Task: estimate the r2SCAN+rVV10 result for the Ir(001)/orthorhombic perovskite-type CaTiO3(100) interface (remark: this method failed a lab check: a work of adhesion's change between two substrates).
Answer: work of separation 1.35 J/m², min(W_sep, 2γ_metal) 1.35 J/m² and θ_c 128 degrees

Q: What does r2SCAN+rVV10 with HSE06 band edges give for a Si2N2O(110)/TiO2(101) [I41/amd] junction?
A: The barrier height for holes going from Si2N2O to TiO2 is 1.59 eV and the barrier height for electrons going from TiO2 to Si2N2O is 4.65 eV.

Task: estimate the HSE06 + SOC result for In0.375Ga0.625As/In0.6875Al0.3125P on In0.25Ga0.75As(001).
Answer: barrier height for electrons going from In0.375Ga0.625As to In0.6875Al0.3125P 0.666 eV, barrier height for holes going from In0.375Ga0.625As to In0.6875Al0.3125P 0.654 eV, computed band gap of In0.375Ga0.625As 0.770 eV and computed band gap of In0.6875Al0.3125P 2.09 eV

Q: What does r2SCAN+rVV10 with HSE06 band edges give for P-3m1 CaO2H2(0001) on Pm-3m Mg3NF3(100)?
A: The barrier height for holes going from CaO2H2 to Mg3NF3 is -2.24 eV and the barrier height for electrons going from Mg3NF3 to CaO2H2 is -1.58 eV.